Calculated properties

dissociation of adsorbed CH2CHCHC into adsorbed CHCHCHC and H on Co(0001) by optB88-vdW//rev-vdW-DF2 (remark: the same calculation in rev-vdW-DF2 missed its lab check) -> activation energy from the adsorbed reactant 0.54 eV
perovskite cell of 8 CaTiO3 units with co-substitution of 1 Ca by Sr and 1 Ti by Hf, SQS, no configurational averaging, zero stress, space group: P1 by r²SCAN+rVV10 (remark: not checked against measurements) -> mean Hf–X distance (X = bonded atom) 2.052 angstrom, shortest Hf bond length 2.049 angstrom, CN_eff(Hf) 6, maximum deviation of hafnium from its ideal crystallographic position 0.02 angstrom, maximum deviation of oxygen from its ideal crystallographic position 0.55 angstrom
α-cristobalite SiO2 (101) with silanol number α_OH = 4.9 nm⁻² (single silanols), C atom (in a molecule with no bond to the surface; bonded to N and 3 C; one of 2 alike) of intact adsorbed W(NtBu)2(NMe2)2, adsorbed at an areal density of 0.61/nm² by r²SCAN ΔSCF on r²SCAN+rVV10 geometries (remark: not checked against measurements) -> core-level C 1s binding-energy shift (relative to C bonded to N and 3 C in gaseous W(NtBu)2(NMe2)2) 0.29 eV, initial-state part of the C 1s shift (relative to C bonded to N and 3 C in gaseous W(NtBu)2(NMe2)2) 0.82 eV, final-state (screening) part of the C 1s shift (relative to C bonded to N and 3 C in gaseous W(NtBu)2(NMe2)2) -0.53 eV
Si2CN4 (Aea2), Rh on C's site by r²SCAN with HSE06 band edges (remark: less sure for a partly filled d or f shell; the host's gap may be too narrow) -> (0/+) level relative to the valence band maximum 1.86 eV, (0/+) level's depth below the conduction band minimum 3.91 eV, (−/0) level relative to the valence band maximum 2.81 eV, (−/0) level's depth below the conduction band minimum 2.96 eV, (2−/−) level relative to the valence band maximum 3.90 eV, (2−/−) level's depth below the conduction band minimum 1.87 eV
Si-N bond breaking in silicon nitride (modeled by the cluster Si(NH2)3-N(SiH3)2) by an aqueous etchant of HF plus H3PO4, +3 explicit H2O, [etchant] = 1 mol/L, preassociated, alternative path 2 (not the lowest), associative by LC-ωPBE-D3(BJ)/SMD//B3LYP-D4 (remark: this method missed its lab check; rough, as a constrained structure stands in for a saddle; ωB97M-V's Si-N barriers are far below those from measured etch rates) -> effective activation Gibbs energy at 25 °C (maximum rise above the lowest preceding minimum, reactants included) 113.6 kJ mol⁻¹
shorted FeCAP made of (001)-oriented Pca21 ZrO2 and Mo(110) electrodes, 8 cation planes thick, bcc Mo strained to fit the film, abrupt single-domain model, polarization counted from cubic fluorite, with 1/2 O added and 1/2 H added for each outermost cation at its top interface by r²SCAN+rVV10 (remark: not checked against measurements) -> polarisation-induced change in mean electron barrier Δφ_n (both interfaces, up state minus down state) 0.06 eV, energy per unit area for upward polarization relative to downward -0.13 J m⁻², first-order estimate of the voltage applied to the top electrode for equal stability of both polarities 0.12 V
zinc-blende InP (F-43m), Si on P's site, charge 0, spin 1/2, about Cs symmetry, nucleus: In with 1 Si at 2.55 Å and 3 P at 2.57 Å, 2.55 Å from the atom with the most spin by HSE (remark: sensitive to the k-mesh; rough, as it's sensitive to the k-mesh; the isotropic part lacks core polarization) -> ¹¹⁵In HFC tensor principal value closest to zero -79.7 MHz, A(¹¹⁵In) principal value (second largest in magnitude) -80.6 MHz, largest-magnitude principal component of the indium-115 hyperfine interaction -84.1 MHz
amorphous gallium zinc oxide with an atomic Ga:Zn ratio of 1:1, O atom (neighbours Ga at 1.78 Å (which has 4 O), Ga at 1.78 Å (4 O)), quenched structure 1, no defects, broadening of 1 eV, energy axis shifted so the ZnO peak matches experiment by r²SCAN with half a core hole (remark: such values missed their lab check; a learned potential made the glass) -> O K-edge absorption onset at a cross section of 0.25 Mb 531.89 eV, centre of gravity of the oxygen K-edge X-ray absorption spectrum over 528–548 eV 538.69 eV, location of the 1st of 2 maxima in the O K-edge absorption cross-section 534.6 eV, energy of the 2nd of 2 peaks in the O K-edge XANES 536.5 eV
lone CH4 molecule on free-standing graphene with a one-ring nanopore of six missing atoms, at its physisorption site by r²SCAN+rVV10 (remark: the molecule can also react with the sheet) -> net spin magnetisation 0.00 Bohr magnetons, largest opposing on-site moment, absolute value inside the PAW augmentation sphere 0.58 Bohr magnetons, largest magnitude among the atomic moments, PAW sphere 0.58 Bohr magnetons
hydroxylated alpha-phase Al2O3 (0001) with 15.3 × 10¹⁴ bridging OH groups per cm², C atom (in C3NiO3; bonded to O and Ni; one of 3 alike) of the adsorbed product of the step Ni(CO)4 → Ni(CO)3* + CO, adsorbed at an areal density of 0.73/nm² by HSE06 ΔSCF on r²SCAN+rVV10 geometries (remark: its lab check passed, but had no case like this; the product may have lower forms; less sure, as electrons probably drifted into a level that the hole pulls down) -> C 1s core ionization energy (relative to the vacuum level of the surface with no adsorbate, calibrated using one experimental peak) 292.26 eV
amorphous oxide with a metal composition of In:Ga:Zn = 1:4:1, Zn atom (neighbours O at 1.93, 1.94, 2.00 and 2.00 Å; nearest metal Ga at 3.00 Å), sample 4, generated by quenching, no defect introduced by LAK ΔSCF on r²SCAN geometries (remark: not checked against measurements; a learned potential made the glass) -> XPS chemical shift ΔE_b of the Zn 2p level relative to its mean in the defect-free film -0.29 eV
reaction Rh(PF3)* → Rh* + PF3* on Si-terminated MnP-type RhSi(011) (axes b < a < c) precovered with 15.2 Si per nm², surface cell area 1.58 nm² by harmonic transition-state theory on RPBE//rev-vdW-DF2 (remark: the surface itself rearranges; only an estimate, as no saddle converged) -> log10 of the forward rate coefficient in s⁻¹ at 200 °C -3.9, log10 of the forward rate coefficient in s⁻¹ at 300 °C -0.9, log10 of the forward rate coefficient in s⁻¹ at 400 °C 1.2, log10(k_rev/s⁻¹) at 300 °C, per site at unit coverages 9.1
amorphous oxide with a metal composition of In:Ga:Zn = 5:1:6, O atom (bonded to 1 Ga and 2 Zn at 1.82 to 1.94 Å), sample 6, generated by quenching, no defect introduced by r²SCAN with semicore states (remark: such values missed their lab check; a learned potential made the glass) -> nuclear quadrupole coupling constant C_Q of ¹⁷O 3.07 MHz
11.6 HCl nm⁻² on initially bare hexagonal La2O3(0001), 1.20 nm² surface cell by rev-vdW-DF2//r²SCAN+rVV10 (remark: a rebuilt layer, which a real surface needn't reach) -> ΔV_vac relative to the unmodified surface, referenced to the bulk-like potential in the slab interior 1.20 eV
F-adsorbed Rh(111) (θ = 1.3 F/nm², initially adsorbate-free surface), reaction HF(g) → F(surface) + 1/2 H2(g), 0.75 nm² surface cell by rev-vdW-DF2//r²SCAN+rVV10 (remark: r2SCAN+rVV10 missed its lab check; its electronic state is in doubt; r2SCAN+rVV10's magnetism here may be an artefact) -> average reaction energy from zero to this coverage 0.13 eV
NiF2(110), reaction Ni(C2H5)* + F* + Zn(C2H5)2(g) → Ni(C2H5)2* + ZnF(C2H5)(g) at a top Ni atom (originally bonded to 5 F), 1.20 nm² cell by RPBE//r²SCAN+rVV10 (remark: not checked against measurements; electrons also move or pair) -> reaction energy for uptake of the ligand 1.09 eV
O vacancy near the amorphous Y2O3/amorphous SiO2 interface, 0.2 Å from interface 1 in a-SiO2, coordinated by 2 Si and 1 Y by HSE (remark: one site in one model; this method missed its lab check) -> isotropic hyperfine coupling constant A_iso of the 29Si nucleus with the most spin density, charge state +1 -224.8 MHz
diamond cubic Si (Fd-3m), Pt on Si's site next to Sb on Si's site, charge 0, spin 1/2, about Cs symmetry, nucleus: Si with 1 Pt at 2.33 Å and 3 Si at 2.33 to 2.36 Å, 2.33 Å from the atom with the most spin by PBEsol on HSE06 geometries -> N↑ − N↓ in the atom's Voronoi cell 0.159 electrons
hydroxyl-covered wurtzite ZnO(0001) bearing 5.6 μ-OH per nm², etch step *Zn + *OH + HF(g) + H2O(g) → *Zn-F + H2O(g) + H2O(g) (HF turning OH into H2O, with H2O as the proton's relay), 1.08 nm² surface cell by HSE06-D3(BJ)//r²SCAN+rVV10 (remark: not checked against measurements; other bonds change too; the polar slab has an unscreened field) -> energy of the separated products relative to the separated reactants -0.33 eV, adsorbed product complex energy with respect to the isolated reactants -2.84 eV
zircon (ZrSiO4), Pt incorporated on the Zr sublattice by r²SCAN (remark: this charge state isn't settled) -> minimum Pt–O interatomic distance in charge state -2 2.10 angstrom, off-center displacement of Pt (charge state -2) 0.01 angstrom, minimum Pt–O interatomic distance in charge state -3 2.13 angstrom, off-center displacement of Pt (charge state -3) 0.57 angstrom, minimum Pt–O interatomic distance in charge state -4 2.07 angstrom, off-center displacement of Pt (charge state -4) 0.76 angstrom
Si (Fd-3m) substitutionally doped with 1.5×10²¹ cm⁻³ V (3.12 at.%), regularly spaced neutral dopants, constrained to the pristine r2SCAN cell, no SO coupling by LAK on r²SCAN geometries (remark: not checked against measurements; its carriers are neither clearly free nor bound; the valence band edge is ill-defined) -> average energy of the spin-minority V d-derived level within the conduction band, referenced to the valence-band maximum 2.58 eV, lower band edge of the minority-spin V d states inside the conduction band, above E_V 1.68 eV, maximum energy of the minority-spin V d level within the conduction band above the VBM 3.94 eV, occupation of the minority-spin V d state in the CB 0.0 %, V character of the minority-spin V d resonance in the conduction band 44 %
B diffusion along the Σ = 5 symmetrical [001] tilt boundary on the (310) plane in body-centred cubic Mo by RPBE (remark: the same calculation in r2SCAN missed its lab check) -> energy change on segregation from the lowest-energy site in bulk Mo (negative if energetically favourable) -3.12 eV
O_i near the a-Al2O3/a-InGa3Zn2O8 interface, 1.9 Å into the amorphous InGa3Zn2O8 from interface 1, bonded to 2 Ga + 1 Zn at charge +1, bonded to 1 Ga + 1 In + 1 Zn at charge -2 by r²SCAN (remark: one site in one model; a metastable level in HSE06; the glass itself may hold the carrier; includes a wider rearrangement of the stack; the defect moves or rebonds away from this site; not converged with the cell's size; its depth differs with its charge; the same calculation in HSE06 missed its lab check) -> trap energy E_T − E_V for the -1/-2 transition, with respect to the a-InGa3Zn2O8 valence band 0.39 eV
[Zr(C5H7O2)(OH)(H2O)4]^2+ + C5H8O2 <=> [Zr(C5H7O2)2(H2O)4]^2+ + H2O (aqueous), ligand, in any protonation state: acetylacetonate by PBE0-D3(BJ)/SMD//B3LYP-D4 with no outer waters (remark: not checked against measurements, and ωB97M-V/SMD's mean absolute error on binding constants is 9.3 log units) -> log K at 25 °C 6.4
single Ti atom inserted into an organosilicate glass network (SiCOH) with a 2:3 ratio of methyl groups to Si atoms, mean over the most stable site of each cell by PBEsol on r²SCAN geometries (remark: not checked against measurements; the glass is a bond-switching model; this method may prefer other sites) -> (0/+) level relative to the valence band maximum 3.67 eV
hydroxyl-terminated monoclinic HfO2 (-111) (terminal OH: 2.3 nm⁻², bridging OH: 2.3 nm⁻², H2O: 2.3 nm⁻²), F atom (bonded to Hf of the surface) of reacted F2 (split into 2 × F (on Hf)), adsorbed at an areal density of 0.76/nm² by PBEsol ΔSCF on r²SCAN+rVV10 geometries (remark: not checked against measurements; other products may be lower) -> F 1s core-level shift with respect to F bound to another F in gaseous F2 -8.38 eV
the reaction SiH2Cl2* → SiHCl2* + H* on Si-terminated tetragonal WSi2(112) precovered with 14.5 O per nm², 1.24 nm² cell by rev-vdW-DF2 (remark: this method missed its lab check on clean surfaces' barriers; the surface itself rearranges; the layer rearranges into a higher form than its reference, and a lower one may exist; an adsorbed state may be short-lived; the layer rearranges into a lower form than its reference; the layer has a lower arrangement that the search missed; the barrier may be too high, as the path starts above the reactants' lowest state; may include a further rebuilding of the surface) -> reverse E_a relative to isolated adsorbed products 2.10 eV
gas-phase protolysis Sc(acac)3 + CH3OH → Sc(CH3O)(acac)2 + Hacac, Hacac: acetylacetone (enol), acac: acetylacetonate by PW6B95-D3(BJ)//ωB97X-D3(BJ) (remark: the same calculation in ωB97M-V missed its lab check on transition metals' reaction enthalpies) -> ΔH_rxn at 298 K 70.9 kJ mol⁻¹
amorphous indium zinc oxide with an atomic In:Zn ratio of 2:1, O atom (bonded to 2 In and 2 Zn; 2.72 Å from the defect) at an O vacancy holding one H (charge -1; as H on metal; the missing O was bonded to 4 In; nearest metals In at 2.0 Å, In at 2.2 Å, In at 2.3 Å, In at 2.6 Å and Zn at 3.5 Å) by r²SCAN (remark: such values missed their lab check; a learned potential made the glass; it may ionize in a larger cell; metals trap two of the electrons, and in HSE06 such forms are almost never as stable as charge +1) -> nuclear quadrupole coupling constant C_Q of ¹⁷O 3.90 MHz, asymmetry parameter of the nuclear quadrupole interaction 0.28
amorphous Ta2O5 layer between (001)-oriented TiN electrodes with an additional 5.2 oxygen atoms per square nanometre, N atom (bonded to 4 Ti at 1.95 to 2.04 Å; 2.8 Å from the defect's centre; in the electrode's outer plane) at interstitial O (1.8 Å into the amorphous Ta2O5 from the electrode's outer plane) in a stack by r²SCAN ΔSCF (remark: atoms' shifts narrowly missed their lab check; one small model of the interface; includes a wider rearrangement of the stack; atoms move off their sites) -> N 1s core-level shift (CLS) referenced to the same atom in the defect-free cell -0.61 eV
gaseous SiFClBr, name: bromochlorofluorosilyl radical by binary-encounter-Bethe (BEB) theory on G0W0 levels//ωB97X-D3(BJ) (remark: not checked against measurements) -> total electron ionization cross section at 70 eV 11.1 Å², total electron ionization cross section at 100 eV 10.7 Å², total electron ionization cross section at 200 eV 8.39 Å², total electron ionization cross section at 500 eV 4.89 Å², total electron ionization cross section at 1000 eV 2.96 Å²
H-containing O vacancy near the Al2O3 interface with the 4H-SiC(0001) face, 0.8 Å inside the amorphous Al2O3 layer from interface 1, which it forms with the Si face ((0001)) of 4H-SiC by HSE (remark: one site in one model; one charge is only metastable; the glass itself may hold the carrier; this method missed its lab check) -> (+1/0) charge transition level above the VBM of 4H-SiC 3.38 eV